First-principles data

HfWSTe3, substitutional Ta on the Hf site in a sheet, 25% Ta doping / r²SCAN (remark: doubtful) / E_vac − E_F 5.04 eV
η2-CuAl(100) surface, 15.9 Å thick / GGA-PBE / E_vac − E_F 4.00 eV
Mo5W2, (001)-oriented slab, ~10 Å slab cut parallel to the {411} planes of the cubic parent structure / r²SCAN / E_vac − E_F 3.79 eV
TaN (space group P-62m), (10-10) surface, 12.0 Å film / GGA-PBEsol / E_vac − E_F 4.45 eV; vs measured: TaN (phase not stated): work function = 4.3 eV (film, approximate, gate metal)
beta-iron monoboride(001) surface, 4.0 Å thick / DFT-LDA / E_vac − E_F 5.11 eV; vs measured: FeB (Pnma): work function = 3.6 eV
ordered RuGe0.5Si0.5(100) surface (space group P2_1), 14.3 Å thick / GGA-PBE / E_vac − E_F 4.46 eV
CaF2-type nickel disilicide(111) surface, 12.6 Å thick / DFT-LDA / E_vac − E_F 4.78 eV; vs measured: NiSi2 (Fm-3m): work function = 5.03 eV
K2Ge2CS(11-20) surface (space group P3m1), 5.2 Å thick / GGA-PBE / E_vac − E_F 1.50 eV
MoSnSi (space group P3212), (0001) surface, 11.7 Å film / r²SCAN / E_vac − E_F 4.22 eV
IrRuO4(100) surface (space group P-42_1m), 8.9 Å thick / r²SCAN / E_vac − E_F 5.97 eV
TiNbO4 (space group I-4m2), (100) surface, 5.9 Å film / GGA-PBEsol / E_vac − E_F 3.74 eV
CoWP (space group Pnma), (010) surface, 5.6 Å film / GGA-PBEsol / E_vac − E_F 4.97 eV
NiFeI4, nanosheet / GGA-PBEsol / E_vac − E_F 4.95 eV
ordered Sc0.8Al0.2N(100) surface (space group C2/m), 13.6 Å thick / DFT-LDA / E_vac − E_F 3.42 eV
C1b MnNiSb(110) surface, 6.2 Å thick / GGA-PBEsol / E_vac − E_F 4.46 eV
Mo2W(110) surface (space group I4/mmm), 4.4 Å thick / GGA-PBEsol / E_vac − E_F 4.54 eV